According to RPBE, an Ag dopant on an Al site (Ag_Al) in theta-CuAl2 (space group #140) (remark: not checked against measurements) has a minimum principal component of the elastic dipole tensor (positive = expansive) of -0.5 eV, a median of the three elastic dipole tensor eigenvalues (positive when the crystal tends to expand) of 1.5 eV and a largest principal value of the elastic dipole tensor (positive for lattice expansion) of 3.3 eV.
At the r2SCAN on HSE06 geometries level, a defect pair of the H interstitial and a Ga vacancy defect (H_i–v_Ga) in InGaZnO4 (space group #10) (Ga and Zn ordered in rows, charge -1, spin 1/2, about C1 symmetry, nucleus: Ga with 5 O at 1.86 to 2.18 Å, 1.89 Å from the atom with the most spin) (remark: this charge is never the stable one; the isotropic part lacks core polarization; in a test radical the isotropic part was over 25% off the all-electron value) shows an isotropic hyperfine parameter a(⁶⁹Ga) of -83.8 MHz and a Ga-69 dipolar hyperfine constant A_dip (A∥ = A_iso + 2A_dip) of -0.96 MHz.
According to ωB97M-V//ωB97X-D3(BJ), the dissociative attachment of a free electron to CH2I (gas phase, products CHI⁻ and H) (remark: not checked against measurements) has a thermochemical reaction threshold ΔE(0 K) of 2.72 eV.
At the transition-state theory on HSE06-D3(BJ)//r2SCAN+rVV10 level, HfCl4 adsorbed on a full inhibitor layer of trimethoxy(propyl)silane (bound by Si(nPr)(OMe)3 + H* → SiC5H13O2* + CH4O; 2.5 per nm²) on amorphous HfO2 with 6.7 OH/nm² (10 Pa gas pressure, 1.19 nm² cell) (remark: not checked against measurements; it binds more strongly between the inhibitors; one patch of a glass that a learned potential made; rates may be too high at low temperature; with estimated vibrations) shows a log10(θ) at adsorption-desorption equilibrium for the intact molecule, 250 °C, reactions ignored of -3.7.